Calculated properties

Calculations on a vanadium dopant on a silicon site adjacent to a chlorine dopant on a carbon site in 4H-SiC [#186] (4H polytype, charge +1, spin 3/2, on the quasi-cubic site of C and the quasi-cubic site of Si, about Cs symmetry, nucleus: Si with 4 C at 1.85 to 1.93 Å, 2.7 Å from the atom with the most spin, mean of 2 alike) with HSE06 (remark: the isotropic part lacks core polarization) yield an A_iso(²⁹Si) of -12.1 MHz and a ²⁹Si anisotropic hyperfine parameter b (with A∥ = a + 2b) of -0.57 MHz.